| compound | functional | remark | result |
|---|---|---|---|
| Ni(111) on MgWO4(−111) (wolframite structure) | r2SCAN+rVV10 with HSE06 band edges | - | n-type Schottky barrier height 0.96 eV |
| film of trigonal Ti2O(01-11) on orthorhombic CaTiO3(001) | r2SCAN+rVV10 | - | shortest interatomic distance across the interface 1.99 angstrom; interfacial dipole 0.07 eV |
| a-Al2O3–Ta interface | r2SCAN meta-GGA | a learned potential made the glass; this method failed a lab check: effective work function on HfO₂ | Φm,eff 3.812 eV |
| In0.625Ga0.375As0.875P0.125/InAlAs (In content 50%) heterojunction on InP(001) | HSE06+SOC | - | conduction band offset Ec(second layer) − Ec(first layer) 0.531 eV; valence band offset Ev(first layer) − Ev(second layer) 0.239 eV; calculated band gap of the first layer 0.659 eV; calculated band gap of the second layer 1.429 eV |
| film of hexagonal NiAs(10-10) on rhombohedral TlBiS2(10-14) | r2SCAN+rVV10 | this method failed a lab check: work of separation | work of separation (WoS) 0.54 J m⁻² |
| a-HfO2–crystalline Au3Ta interface, with 2 O/nm² at the interface | r2SCAN meta-GGA | a learned potential made the glass; this method failed its lab check | Φm,eff 4.750 eV |
| ZrS3 monolayer/Ru(10-10) | r2SCAN+rVV10 with HSE06 band edges | the sheet didn't stay whole; this method failed a lab check: a barrier's change between two contacts, against spectra | n-type Schottky barrier height 0.198 eV; p-type Schottky barrier height 1.826 eV |
| a-HfO2–crystalline MoTiC2 interface, with 2 O/nm² at the interface | r2SCAN meta-GGA | a learned potential made the glass | workfunction of the detached gate metal 5.383 eV; unrelaxed Wad 2.993 J m⁻² |
| rhombohedral Bi(0001) contact on tetragonal AgAlS2(110) | r2SCAN+rVV10 with HSE06 band edges | this method failed a lab check: a barrier's change between two metals on one substrate | n-type Schottky barrier height 1.35 eV; p-type Schottky barrier height 1.84 eV |
| IrSi contact on AlSb(110) | r2SCAN with HSE06 band edges | this method failed a lab check: a barrier's change between two contacts on one III–V crystal; this method failed a lab check: a barrier's change between two nitrides or other such compounds on Si or Ge | n-type Schottky barrier height 0.99 eV; p-type Schottky barrier height 0.58 eV |
| film of cubic TiRu(100) on tetragonal AgLaOS(001) | r2SCAN+rVV10 | - | shortest interatomic distance across the interface 2.36 angstrom |
| Cu contact on diamond(100) | r2SCAN meta-GGA | - | specific interface energy γi 4.01 J m⁻² |
| Pnma IrSi(101) on Fm-3m RbCl(100) | r2SCAN+rVV10 | this method failed a lab check: work of separation | work of separation (WoS) 0.30 J m⁻² |
| film of hexagonal YSi2(10-11) on α-SrTa2O6(100) | r2SCAN+rVV10 | - | shortest interatomic distance across the interface 2.16 angstrom; interfacial dipole 0.60 eV |
| monolayer WSSe (Se side down) on Fe(110) | r2SCAN+rVV10 | - | work per unit area to rigidly separate the interface 1.166 J m⁻²; monolayer–substrate separation 2.365 angstrom; WF of the contact 5.061 eV; vacuum level shift on adding the 2D layer -0.156 eV |
| P21/m NbSe3(10-1) on Fd-3m Si(111) | r2SCAN+rVV10 with HSE06 band edges | this method failed a lab check: a barrier's change between two metals on one substrate | n-type Schottky barrier height 0.48 eV; p-type Schottky barrier height 0.64 eV |
| Ba(110) on top of TiSi(210) (FeB structure) | r2SCAN+rVV10 | - | equilibrium interfacial distance d0 2.30 angstrom |
| Mo(110) on top of YPO4(100) (zircon structure) | r2SCAN+rVV10 | this method failed a lab check: a work of adhesion's change between two substrates | interfacial cleavage energy 1.03 J m⁻²; work of adhesion (lesser of the work of separation and twice the metal surface energy) 1.03 J m⁻²; Young's contact angle 134 degrees |
| Zr5Si3 contact on ZnS(001) | r2SCAN meta-GGA | - | specific interface energy γi -0.08 J m⁻² |
| R-3m Bi2GeTe4(0001) on I4/mmm Bi2O2Se(103) | r2SCAN+rVV10 | - | work of separation (WoS) 0.37 J m⁻²; shortest interatomic distance across the interface 3.27 angstrom; interfacial dipole -0.01 eV |
| P42/mnm SnO2(110) on F-43m BeS(110) | r2SCAN+rVV10 with HSE06 band edges | - | valence band offset Ev(film) − Ev(substrate) -1.82 eV; conduction band offset Ec(film) − Ec(substrate) -3.05 eV |
| film of trigonal TiSe2(0001) on antiferroelectric PbZrO3(011) | r2SCAN+rVV10 | this method failed a lab check: work of separation | work of separation (WoS) 0.28 J m⁻² |
| a-HfO2–crystalline VC interface, with 2 O/nm² at the interface | r2SCAN meta-GGA | a learned potential made the glass | workfunction of the detached gate metal 5.436 eV; unrelaxed Wad 2.252 J m⁻² |
| film of tetragonal Mo5Si3(100) on cubic Sc2O3(100) | r2SCAN+rVV10 | - | shortest interatomic distance across the interface 2.02 angstrom; interfacial dipole 2.24 eV |
| ZnO/Mg0.25Cd0.0625Zn0.6875O heterojunction on GaN(0001) | HSE06+SOC | - | conduction band offset Ec(second layer) − Ec(first layer) 0.146 eV; calculated band gap of the first layer 2.459 eV; calculated band gap of the second layer 2.854 eV |
| Zr2Pd contact on 3C-SiC(110) | r2SCAN meta-GGA | - | specific interface energy γi 1.37 J m⁻² |
| Pnma LaRhO3(100) on R3c BiFeO3(11-20) | r2SCAN+rVV10 | - | work of separation (WoS) 3.07 J m⁻²; shortest interatomic distance across the interface 1.94 angstrom; interfacial dipole -0.27 eV |
| Ir(001) on CaTiO3(001) (orthorhombic perovskite structure) | r2SCAN+rVV10 | - | equilibrium interfacial distance d0 1.92 angstrom |
| film of hexagonal BeO(10-10) on orthorhombic TlF(100) | r2SCAN+rVV10 | - | work of separation (WoS) 0.31 J m⁻²; shortest interatomic distance across the interface 3.06 angstrom; interfacial dipole -0.03 eV |
| Sr5Si3 on O-terminated diamond(001) | r2SCAN with HSE06 band edges | this method failed its lab check | n-type Schottky barrier height 3.27 eV; p-type Schottky barrier height 2.03 eV |
| Pmc21 ScAlN2(010) on Pnma NiSi(001) | r2SCAN+rVV10 | this method missed its lab check | out-of-plane static dielectric constant of the film material (bulk value) 9.84; high-frequency relative permittivity ε∞ of the film's bulk crystal along the interface normal 5.24 |
| ScGa3 contact on Ge(110) | r2SCAN with HSE06 band edges | this method failed its lab check | n-type Schottky barrier height 0.44 eV; p-type Schottky barrier height 0.21 eV |